Computed values

[DFT-r2SCAN] InGaZnO4 (amorphous), O atom (bonded to 1 In and 2 Ga at 1.88 to 2.21 Å), pristine structure from quench run 1 (remark: such values missed their lab check; a learned potential made the glass): quadrupole coupling C_Q of ¹⁷O = 5.72 MHz, field-gradient asymmetry η = 0.11